hexagonal NbErN₂ [P6₃/mmc] by HSE06 (remark: 4f levels left out) => calculated Eg 0.49 eV
orthorhombic FeW₂B₂ [Immm] by r2SCAN => theoretical density 14.30 g cm⁻³, energy above the convex hull of competing phases 16 meV/atom, cohesive energy 6.96 eV/atom, total density of states (TDOS) at EF 0.41 per eV per atom
hexagonal Ga₃InSe₄ [P6₃mc] by r²SCAN+rVV10 => theoretical density 5.17 g cm⁻³, energy above the convex hull of competing phases 19 meV/atom, cohesive energy 3.47 eV/atom
rock-salt praseodymium phosphide by r²SCAN+rVV10 (remark: 4f moments left out) => net magnetization 0.00 Bohr magnetons per atom
cubic Al₂Ti₃O [P4₁32] by r2SCAN => modulus of rigidity 112 GPa, modulus of elasticity in tension 271 GPa
monoclinic MgLaSrSbO₆ [P2₁] by r2SCAN => enthalpy of formation -2.87 eV/atom
tetragonal Cu₂Mg₄La [P4₂/mnm] by r2SCAN => modulus of rigidity 23 GPa, modulus of elasticity in tension 61 GPa
rhombohedral YSb₃Te₆ [R3m] by r2SCAN => modulus of rigidity 15 GPa, modulus of elasticity in tension 38 GPa
CuCrO2 [R-3m] by r²SCAN+U, quasi-harmonic to first order => linear thermal expansion coefficient αc at 300 K calculated with r²SCAN+U 1.1 ppm/°C
hexagonal CoTiSi [P6̄2m] by r2SCAN => largest site-resolved magnetic moment 0.93 μ_B, μ_0M_s 0.00 T, magnitude of the spin polarisation of the Fermi-level density of states 0.00 %, energetic preference for ferromagnetism over the lowest-lying alternative ordering -31 meV per magnetic atom
monoclinic In₂MgGeN₄ [Pc] by HSE06+D3 => enthalpy of formation -0.37 eV/atom
rhombohedral NiGe₆₄ [R3̄m] by r2SCAN => enthalpy of formation 0.02 eV/atom